We ran r2SCAN-D4//ωB97X-D3(BJ) on the gas-phase abstraction Cu(iPr-amd) + H → Cu(CH3CH(CH3)NC(CH3)NC(CH3)CH3) + H2 (iPr-amd: N,N'-diisopropylacetamidinate) (remark: the same calculation in ωB97M-V missed its lab check on transition metals' reaction enthalpies) and found that its Δ_rH(298 K) is -137.2 kJ/mol. We ran scalar-relativistic Hartree-Fock on an isolated pair of neutral Cl and Ba atoms (lowest electronic state found, head-on collision, by centre-of-mass energy) (remark: not checked against measurements) and found that its r_min at 1 eV is 2.028 Å, its r_min at 3 eV is 1.944 Å, its r_min at 10 eV is 1.752 Å, its r_min at 30 eV is 1.491 Å, its r_min at 100 eV is 1.167 Å and its r_min at 300 eV is 0.866 Å. We ran ωB97M-V//ωB97X-D3(BJ) on the gas-phase dissociation InH3(PMe3)⁻ (in loosely held pieces) → InH2(PMe3)⁻ + H (remark: not checked against measurements; the ion is at best metastable; a dipole-bound anion wouldn't show in this basis) and found that its ΔE of dissociation at 0 K is 2.15 eV. When Lu3 Pt4 [#148] (geometry optimized at the r²SCAN level) is calculated with r2SCAN+SOC + Boltzmann transport with a constant mean free path (remark: the same calculation in r2SCAN missed its lab check; the mean Hall coefficient's sign depends on the scattering that is assumed), the low-field Hall coefficient R_0 for H ∥ a at T = 295 K is 2.26 ×10⁻¹⁰ m³/C, the 295 K low-field ordinary Hall coefficient (B along c, electrons negative, holes positive) is -2.40 ×10⁻¹⁰ m³/C and the ordinary Hall effect (OHE) coefficient averaged over orientations at 295 K (weak field, negative for electrons) is 0.704 ×10⁻¹⁰ m³/C. We ran CCSD(T)//ωB97X-D3(BJ) on gaseous Ru(EtCp) (name: (ethylcyclopentadienyl)ruthenium) (remark: not checked against measurements; a ground state's spin is unsure) and found that its adiabatic electron affinity EA_ad is 0.65 eV and its anion VDE is 0.63 eV. We ran r2SCAN on the Mo1 Si2(001) surface [#139] (outermost Si atom of a relaxed 15.6 Å thick C11b slab, (1×1) surface unit cell, cleaved between layers 1.33 Å apart, silicon-terminated top and bottom) and found that its atomic displacement along the outward surface normal from the bulk-truncated position is -0.11 Å, its displacement parallel to the surface from the ideal bulk site is 0.00 Å, its QTAIM atomic charge is -0.07 e and its closest Si–Si separation is 2.486 Å. We ran RPBE//r2SCAN+rVV10 on the reaction C2H5* → H* + C2H4(g) (β-hydride elimination; the group's β H atom goes to the C atom that bore the alkyl) at two neighbouring top atoms (C-C2H5 and C-H) on 4H-SiC(000-1) that is otherwise covered with H (0.98 nm² simulation cell) (remark: not checked against measurements) and found that its reaction energy with products at infinite separation is 0.18 eV, its reaction energy ΔE before by-product desorption, products adsorbed is 0.28 eV and its desorption energy of the volatile product is -0.09 eV. We ran ωB97M-V//r2SCAN+rVV10 on the etch step (*Ge)2(*SiH)SiH + HCl(g) → (*Ge)(*SiH)SiHCl + *GeH (HCl breaking the Si-Ge back bond; Ge in place of two of the site's Si neighbours) on Si(100)-(2×1) surface with every surface dimer terminated by one H per atom (in-plane supercell area: 1.18 nm2) (remark: not checked against measurements) and found that its adsorption energy E_ads prior to reaction, with negative values for exothermic adsorption is -0.19 eV and its reaction energy from the separated reactants to the product is -0.14 eV. We ran r2SCAN with a full core hole on an O atom (of a hydroxyl; neighbours Ga at 1.91 Å (which has 4 O), In at 2.22 Å (6 O), In at 2.27 Å (6 O); H at 0.994 Å; 0.99 Å from the defect) at interstitial H (charge +1; as a hydroxyl; nearest metals Ga at 2.3 Å, In at 2.6 Å, In at 2.8 Å, In at 3.0 Å and In at 3.0 Å) in non-crystalline In-Ga oxide of metal composition In:Ga = 3:1 (spectral broadening 1 eV, measured ZnO peak used as the energy calibration standard) (remark: not checked against measurements; a learned potential made the glass) and found that its O K-edge XAS peak cross-section (1st of 2 peaks) is 1.10 Mb and its O K-edge absorption cross section at the 2nd of 2 peaks is 1.59 Mb. We ran scalar-relativistic CCSD(T) on an isolated system of one neutral bromine atom and one neutral osmium atom (energies in the center-of-mass system, collision at zero impact parameter, lowest state found) (remark: not checked against measurements) and found that its r_min at 300 eV is 0.928 Å, its r_min at 1000 eV is 0.685 Å and its r_min at 3000 eV is 0.507 Å. When an In atom (bonded to 6 O; 3.84 Å from the defect) at an O vacancy holding one H (charge -1; as H on metal; the missing O was bonded to 4 In; nearest metals In at 2.2 Å, In at 2.2 Å, In at 2.2 Å, In at 2.3 Å and In at 3.6 Å) in amorphous In-Ga-Zn-O (In:Ga:Zn = 10:1:1) is calculated with LAK on r2SCAN geometries (remark: such values missed their lab check, which had only other elements; a learned potential made the glass; it may ionize in a larger cell; metals trap two of the electrons, and in HSE06 such forms are almost never as stable as charge +1), the ¹¹⁵In NQCC (C_Q) is 154 MHz. We ran r2SCAN on Al1 Ni1 [#221] (under uniaxial strain perpendicular to (100), in-plane lattice parameters fixed) (remark: run without spin, though a magnetic state lies lower at the highest stress; past the first instability in r2SCAN) and found that its lowest phonon frequency at 21% tensile strain (small-supercell wavevectors, translational modes excluded, negative if imaginary) is -0.88 THz, its lowest phonon frequency at 24% tensile strain (small-supercell wavevectors, translational modes excluded, negative if imaginary) is -1.36 THz, its lowest phonon frequency at 27% tensile strain (small-supercell wavevectors, translational modes excluded, negative if imaginary) is -1.60 THz, its lowest phonon frequency at 30% tensile strain (small-supercell wavevectors, translational modes excluded, negative if imaginary) is -1.71 THz and its lowest phonon frequency at 48% tensile strain (small-supercell wavevectors, translational modes excluded, negative if imaginary) is -3.28 THz. We ran r2SCAN on an O atom (bonded to 3 In and 1 Zn; 2.82 Å from the defect) at an O vacancy (charge +2; the missing O was bonded to 2 In and 1 Zn; nearest metals In at 2.1 Å, Zn at 2.2 Å, In at 2.3 Å, Zn at 2.9 Å and In at 2.9 Å) in non-crystalline In-Zn oxide of metal composition In:Zn = 1:1 (remark: such values missed their lab check; a learned potential made the glass) and found that its ¹⁷O quadrupolar coupling constant C_Q is -2.28 MHz and its η (EFG) is 0.58. When the reaction O-H* + SiMe2(NMe2)2 → O-SiMe2(NMe2)* + HNMe2 (SiMe2(NMe2)2 = bis(dimethylamino)dimethylsilane) on β-Si3N4(0001) with mixed OH/NH termination (6.0 and 6.0 groups per nm², respectively) (1.50 nm² periodic slab model) is calculated with r2SCAN+rVV10 (remark: this method missed its lab check on barriers; a lower path may exist; the slab has a lower form), the activation energy from the adsorbed state is 0.76 eV and the apparent barrier (transition state vs. separated reactants) is -0.22 eV. When an O atom (bonded to 2 In, 1 Ga and 1 Zn; 3.11 Å from the defect) at interstitial H (charge -1; as H on metal; nearest metals Zn at 1.8 Å, In at 1.9 Å, Zn at 2.5 Å, In at 3.4 Å and Zn at 3.5 Å) in amorphous InGaZnO4 generated with a cooling rate of 3 K/ps is calculated with HSE06 on r2SCAN geometries (remark: such values missed their lab check; a learned potential made the glass; usually not the lowest form at this charge; includes a lasting rearrangement of the glass), the ¹⁷O quadrupolar coupling constant C_Q is -1.16 MHz. When a Zn atom (bonded to 4 O; 2.54 Å from the defect) at interstitial H (charge -1; as a hydroxyl; nearest metals Zn at 2.3 Å, Zn at 2.3 Å, Zn at 2.5 Å, In at 2.7 Å and In at 3.1 Å) in amorphous In-Ga-Zn oxide (In:Ga:Zn = 4:2:3) is calculated with r2SCAN (remark: not checked against measurements; a learned potential made the glass; it may ionize in a larger cell; metals trap two of the electrons, and in HSE06 such forms are almost never as stable as charge +1; without the cell's charged background, about 0.2 eV higher per unit of positive charge; with the core hole its sign may differ), the initial-state Zn 1s core-level shift (CLS) from the mean Zn binding energy in the defect-free film is 0.01 eV and the Zn 1s BE shift (initial state only, same atom, defective minus pristine) is -0.27 eV. When the reaction O-H* + Mo(NMe2)4 → O-Mo(NMe2)3* + HNMe2 (Mo(NMe2)4 = tetrakis(dimethylamido)molybdenum) on SiOCH, modeled as methylated amorphous SiO2 with 2.8 Si-CH3 and 1.4 OH per nm² (1.45 nm² periodic slab model) is calculated with optB88-vdW//r2SCAN+rVV10 (remark: not checked against measurements; one patch of a glass that a learned potential made; the slab may have a lower form), the ΔE, separated reactants → separated products is -0.91 eV and the overall reaction energy, separated reactants to separated products (annealed surface) is -1.00 eV. When an isolated system of one neutral sodium atom and one neutral tungsten atom (most stable electronic state found, E = 0 for the dissociated atoms) is calculated with scalar-relativistic ωB97M-V (remark: not checked against measurements; lacks spin-orbit coupling, which matters here), the E_int at R = 1.5 Å is 12.81 eV, the E_int at R = 1.6 Å is 8.847 eV, the E_int at R = 1.8 Å is 3.951 eV, the E_int at R = 2 Å is 1.419 eV, the E_int at R = 2.2 Å is 0.032 eV and the E_int at R = 2.4 Å is -0.715 eV. We ran DD-PBE0 on r2SCAN geometries on an extra Cu atom in organosilicate glass (SiCOH) with two methyl groups to three Si (charge +1, Fermi level at mid-gap, mean over cells' lowest sites) (remark: not checked against measurements; the glass is a bond-switching model) and found that its dissolution energy with respect to a free Cu atom is -1.79 eV. When 3C-SiC (F-43m) with Sn on 0.926% of the C sites (4.5×10²⁰ cm⁻³) (periodic array of neutral dopants, at the undoped r2SCAN lattice, no spin-orbit coupling) is calculated with r2SCAN (remark: not checked against measurements), the theoretical ⟨E⟩ − E_v of the impurity band in the bandgap is 0.76 eV, the theoretical in-gap impurity band minimum (energy above the VBM) is 0.70 eV, the theoretical in-gap impurity band maximum above the valence band edge is 0.83 eV, the in-gap impurity band (IB) occupancy is 100 %, the proportion of the impurity-induced gap states residing on tin is 31 % and the total projected weight of the in-gap impurity states on Sn's neighbors is 19 %. We ran r2SCAN+rVV10 on a 5-layer stack of WSe2 in AbA BcB AbA BaB CbC stacking (anion positions in capital letters, lowest atomic plane first) (remark: not checked against measurements) and found that its Γ-point valence band edge referenced to the upper vacuum level is -5.005 eV, its wavefunction weight on layer 1 from the bottom at the valence band edge E_v is 8 %, its wavefunction weight on layer 2 from the bottom at the valence band edge E_v is 36 %, its wavefunction weight on layer 3 from the bottom at the valence band edge E_v is 36 %, its wavefunction weight on layer 4 from the bottom at the valence band edge E_v is 17 % and its wavefunction weight on layer 5 from the bottom at the valence band edge E_v is 3 %. When H_{i} in alpha-Al2O3 (charge state +1, free-carrier scattering neglected, defect concentration 1 × 10²⁰ cm⁻³, directionally averaged) is calculated with HSE06 (partly with r2SCAN force constants) + T-matrix and Boltzmann transport (remark: the same calculation in r2SCAN missed its lab check on dopants that give free carriers; the defect's scattering is probably a little low), the lattice thermal conductivity at 300 K with a boundary scattering length of 20 nm is 11.9 W/m-K, the lattice thermal conductivity at 300 K with a boundary scattering length of 100 nm is 19.7 W/m-K and the lattice thermal conductivity at 300 K with a boundary scattering length of 1000 nm is 29.1 W/m-K. We ran transition-state theory on r2SCAN+rVV10 on the ligand transfer O* + SO2Cl2 → O-SO2Cl* + Cl*, which hands Cl to a top Zr atom (originally bonded to 6 O) on clean (-111)-oriented slab of monoclinic ZrO2 (in-plane supercell area: 1.33 nm2) (remark: not checked against measurements) and found that its log10 r (r in s⁻¹ per free site) from the gas phase at 1 Torr, 150 °C is 4.3, its log10 r (r in s⁻¹ per free site) from the gas phase at 1 Torr, 250 °C is 3.6, its log10 r (r in s⁻¹ per free site) from the gas phase at 1 Torr, 350 °C is 3.1, its lg(k/s⁻¹) at 150 °C, reactant already adsorbed is 5.8, its lg(k/s⁻¹) at 250 °C, reactant already adsorbed is 7.1 and its lg(k/s⁻¹) at 350 °C, reactant already adsorbed is 8.0. When a 5-layer stack of GaS in AbbA BccB AbbA BccB AbbA stacking (anion positions in capital letters, lowest atomic plane first) is calculated with r2SCAN+rVV10 (remark: not checked against measurements), the mean on-site electrostatic potential of layer 2 with respect to that of layer 1 (layers labeled from the bottom) is -4.3 mV, the transferred electron density Δn from layer 1 (lower) to layer 2 (upper) is 0.49 ×10¹² cm⁻², the mean on-site electrostatic potential of layer 3 with respect to that of layer 2 (layers labeled from the bottom) is 11.6 mV, the transferred electron density Δn from layer 2 (lower) to layer 3 (upper) is -0.54 ×10¹² cm⁻², the mean on-site electrostatic potential of layer 4 with respect to that of layer 3 (layers labeled from the bottom) is -11.6 mV and the transferred electron density Δn from layer 3 (lower) to layer 4 (upper) is 0.54 ×10¹² cm⁻². We ran PBEsol on Pca2₁ Hf0.5Zr0.5O2 with 6.25% Ce on the cation sites (epitaxially strained to the (111) plane of the polar phase at +3% biaxial strain, in its own lowest-energy orientation, single Hf15Zr15Ce2O64 SQS) (remark: not checked against measurements) and found that its pseudocubic short-axis length is 5.131 Å, its middle pseudocubic lattice parameter is 5.132 Å and its longest cell edge in the pseudocubic setting is 5.328 Å. When an isolated pair of neutral Fe and Xe atoms (lowest electronic state found, relative to the separate atoms) is calculated with scalar-relativistic CCSD(T) (remark: not checked against measurements), the E_int at R = 2 Å is 3.865 eV, the E_int at R = 2.6 Å is 0.901 eV, the E_int at R = 2.8 Å is 0.598 eV, the E_int at R = 3 Å is 0.385 eV and the E_int at R = 3.25 Å is 0.197 eV. We ran transition-state theory on optB88-vdW//r2SCAN+rVV10 on bis(cyclopentadienyl)dihydridomolybdenum adsorbed on a full inhibitor layer of acetylacetone (enol) (bound by Hacac → C5H7O2* + ½ H2; 2.7 per nm²) on bare W(110) (1.48 nm² cell) (remark: not checked against measurements; with estimated vibrations) and found that its Arrhenius parameter E_a of molecular desorption at 250 °C is 0.57 eV, its log10 of the molecular desorption rate constant in s⁻¹ at 150 °C is 10.2, its log10 of the molecular desorption rate constant in s⁻¹ at 250 °C is 11.6 and its log10 of the molecular desorption rate constant in s⁻¹ at 350 °C is 12.4. When a Se vacancy near the interface of amorphous HfO2 on monolayer WSe2 (1.6 Å into the monolayer WSe2 from interface 2, at a site bonded to 3 W) is calculated with TASK (remark: one site in one model; shallow levels aren't counted), the charge state of lowest formation energy for E_F at the WSe2 monolayer VBM is 0.00 e and the energetically favored charge state for a Fermi energy at the bottom of the conduction band of single-layer WSe2 is -1 e. We ran PBEsol on Ag_{i} in alpha-Ge (lowest-energy structure on the migration pathway) (remark: the same calculation in r2SCAN missed its lab check) and found that its relaxation volume for q = +1, E_F at the VBM is 18.3 Å3 and its relaxation volume ΔV_rel of the +1 charge state, Fermi energy at the conduction band edge is 25.4 Å3. When (Ca, Ti)-codoped w-AlN with Ca on 25% and Ti on 25% of cation sites (σ = 0, monodomain, single SQS configuration, Al24Ca12Ti12N48) is calculated with LDA (remark: the same calculation in r2SCAN+rVV10 missed its lab check), the d33 piezoelectric coefficient is 23.5 pm/V, the d31 piezoelectric coefficient is -8.9 pm/V, the d15 piezoelectric coefficient is -4.1 pm/V and the thin-film piezoelectric coefficient d33,f along c, substrate-clamped is 11.46 pm/V. We ran HISS on O vacancy in amorphous In–Ga–Zn–O with a cation ratio In:Ga:Zn of 1:3:6 (Δμ = 0 relative to ½O2, E_F = CBM, sample 5 with 154 atoms) (remark: a learned potential made the glass; not checked against measurements) and found that its formation energy at the most stable site in charge state +2 is 3.54 eV and its formation energy at the most stable site in charge state 0 is 2.62 eV. When CH3CH(CH3)OH(a) → CH3CH(CH3)O(a) + H(a) on the Rh(111) facet is calculated with harmonic transition-state theory on RPBE//rev-vdW-DF2, the log10 of the forward rate constant in s⁻¹ at 200 °C is 4.8, the log10 of the forward rate constant in s⁻¹ at 300 °C is 6.2, the log10 of the forward rate constant in s⁻¹ at 400 °C is 7.2, the log10 of the reverse rate constant in s⁻¹ at 300 °C, per site at unit coverages is 5.8 and the log₁₀ of the surface reaction probability per collision from the gas phase at 300 °C is -11.3.